Simulation summary

Q: What does r2SCAN give for Ca2Au2Al3 (space group C2/m)?
A: The reflectance (λ = 450 nm) is 59 %, the reflectance (λ = 550 nm) is 57 %, the reflectance (λ = 633 nm) is 61 % and the reflectance (λ = 650 nm) is 61 %.

Task: estimate the r2SCAN result for Al1 La1 Mg11 (space group C2/m).
Answer: reflectance (λ = 450 nm) 76 %, reflectance (λ = 550 nm) 76 %, reflectance (λ = 633 nm) 78 % and reflectance (λ = 650 nm) 78 %

Task: estimate the r2SCAN result for Mg2RhAg (space group P4/mmm).
Answer: reflectance (λ = 450 nm) 47 %, reflectance (λ = 550 nm) 58 %, reflectance (λ = 633 nm) 65 % and reflectance (λ = 650 nm) 66 %

Task: estimate the r2SCAN result for S1 Sb1 Y1 (space group P4/nmm).
Answer: reflectance (λ = 450 nm) 41 %, reflectance (λ = 550 nm) 38 %, reflectance (λ = 633 nm) 45 % and reflectance (λ = 650 nm) 48 %

Task: estimate the r2SCAN result for MgPd2In2 (space group P-3m1).
Answer: reflectance (λ = 450 nm) 50 %, reflectance (λ = 550 nm) 41 %, reflectance (λ = 633 nm) 39 % and reflectance (λ = 650 nm) 48 %

Task: estimate the r²SCAN+U result for Ruddlesden-Popper Sr<sub>2</sub>FeO<sub>4</sub>.
Answer: reflectance (λ = 450 nm) 23 %, reflectance (λ = 550 nm) 18 %, reflectance (λ = 633 nm) 14 % and reflectance (λ = 650 nm) 14 %

Task: estimate the r2SCAN result for La1 Mg2 Ni3 (space group P6/mmm).
Answer: reflectance (λ = 450 nm) 49 %, reflectance (λ = 550 nm) 50 %, reflectance (λ = 633 nm) 50 % and reflectance (λ = 650 nm) 49 %

Task: estimate the r2SCAN result for L12 Mn3Ir (space group Pm-3m).
Answer: reflectance (λ = 450 nm) 60 %, reflectance (λ = 550 nm) 61 %, reflectance (λ = 633 nm) 59 % and reflectance (λ = 650 nm) 60 %

Q: What does r2SCAN give for Mg2Ag3Au3 (space group Immm)?
A: The reflectance (λ = 450 nm) is 64 %, the reflectance (λ = 550 nm) is 84 %, the reflectance (λ = 633 nm) is 87 % and the reflectance (λ = 650 nm) is 87 %.

Q: What does r2SCAN give for Au2 Pt1 Sn4 (space group C2/m)?
A: The reflectance (λ = 450 nm) is 69 %, the reflectance (λ = 550 nm) is 67 %, the reflectance (λ = 633 nm) is 68 % and the reflectance (λ = 650 nm) is 68 %.

Task: estimate the r²SCAN+rVV10 result for Ca1 Ga1 La2 N1 (space group P4/mmm).
Answer: reflectance (λ = 450 nm) 46 %, reflectance (λ = 550 nm) 48 %, reflectance (λ = 633 nm) 48 % and reflectance (λ = 650 nm) 47 %

Q: What does r2SCAN give for SrIr2Zn2 (space group I4/mmm)?
A: The reflectance (λ = 450 nm) is 58 %, the reflectance (λ = 550 nm) is 59 %, the reflectance (λ = 633 nm) is 58 % and the reflectance (λ = 650 nm) is 58 %.